PBE0-D3(BJ)/SMD//B3LYP-D4 gives the aqueous oxidation of the Si-Si bond of SiF2-Si on an edge of a ten-atom cage cut from silicon and capped with H, as on a (100) face (a cluster model of silicon) by H2O2 with F⁻ (3 further explicit waters, etchant at 1 mol/L, its parts already together, an alternative to the lowest path found, multistep oxidation) (remark: this method missed its lab check; the vibrations don't confirm a saddle) a largest free energy barrier at 25 °C measured from the reactants or any preceding minimum of 49.0 kJ mol⁻¹.
ωB97M-V/C-PCM//B3LYP-D4 predicts that cleavage of the gallium-nitrogen (Ga-N) bond of the GaN model cluster Ga(OH)₂(H₂O)-NHGa(OH)₂(H₂O) by H₂O₂ in water, the O-O bond of H₂O₂ remaining whole (3 further explicit waters, etchant at 1 mol/L, a path on which the metal first binds the new group) (remark: this method missed its lab check; the metal has fewer neighbors than in many solids, so may react far more easily than its film; the metal may hold too few waters; ωB97M-V's barriers on metals are below measured ones; forms with a further bridge, which can be much lower, were left out) has a largest free energy barrier at 25 °C measured from the reactants or any preceding minimum of 75.5 kJ mol⁻¹ and a log10(k_Eyring/s⁻¹) per bond at 25 °C with 1 mol/L etchant of -0.4.
DLPNO-CCSD(T)/CBS//B3LYP-D4 plus ωB97M-V/SMD solvation predicts that the aqueous cleavage of the B-O bond of B(OH)2-OSi(OH)3 (a cluster model of borosilicate glass) by H3PO4 (no further explicit waters, etchant at 1 mol/L, an alternative to the lowest path found, associative path) (remark: this method missed its lab check) has a largest free energy barrier at 25 °C measured from the reactants or any preceding minimum of 60.1 kJ mol⁻¹.
ωB97M-V/C-PCM//B3LYP-D4 gives Ge-Ge bond oxidation by HO₂⁻ in water (Ge cluster model GeH₂(GeH₃)-GeH₃) (4 further explicit waters, etchant at 1 mol/L, one-step oxidation) (remark: this method missed its lab check; probably too high, as this functional overestimates saddles with a long O-O bond; ωB97M-V's barriers for Ge and SiGe are far above those from measured etch rates) a largest free energy barrier at 25 °C measured from the reactants or any preceding minimum of 113.7 kJ mol⁻¹ and a log10(k_Eyring/s⁻¹) per bond at 25 °C with 1 mol/L etchant of -7.1.
PBE0-D3(BJ)/SMD//B3LYP-D4 predicts that the reaction in water in which H₂O₂ oxidizes the Si–H bond of SiH(SiH₃)₂–H (a molecular model of silicon) (6 further explicit waters, etchant at 1 mol/L, an alternative to the lowest path found, one-step oxidation) (remark: this method missed its lab check) has a largest free energy barrier at 25 °C measured from the reactants or any preceding minimum of 131.5 kJ mol⁻¹.
DLPNO-CCSD(T)/CBS//B3LYP-D4 plus ωB97M-V/SMD solvation gives the aqueous cleavage of the B-O bond of B(OH)2-OSi(OH)3 (a cluster model of borosilicate glass) by HF (2 further explicit waters, etchant at 1 mol/L, associative path) (remark: this method missed its lab check) a largest free energy barrier at 25 °C measured from the reactants or any preceding minimum of 69.7 kJ mol⁻¹ and a log10(k_Eyring/s⁻¹) per bond at 25 °C with 1 mol/L etchant of 0.6.
LC-ωPBE-D3(BJ)/SMD//B3LYP-D4 gives Hf–O bond rupture upon OH⁻ attack on the Hf-silicate model compound HfF₃-OSi(OH)₃ in aqueous media (3 further explicit waters, etchant at 1 mol/L, hydrolysis) (remark: this method missed its lab check; the metal has fewer neighbors than in many solids, so may react far more easily than its film; the metal may hold too few waters; ωB97M-V's barriers on metals are below measured ones; forms with a further bridge, which can be much lower, were left out) a largest free energy barrier at 25 °C measured from the reactants or any preceding minimum of 50.4 kJ mol⁻¹ and a log10(k_Eyring/s⁻¹) per bond at 25 °C with 1 mol/L etchant of 4.0.
PBE0-D3(BJ)/SMD//B3LYP-D4 predicts that the aqueous cleavage of the Si-O bond of Si(OH)2F-OSiH3 (a cluster model of SiO2) by H3PO4 (6 further explicit waters, etchant at 1 mol/L, an alternative to the lowest path found, associative path) (remark: this method missed its lab check) has a largest free energy barrier at 25 °C measured from the reactants or any preceding minimum of 64.9 kJ mol⁻¹.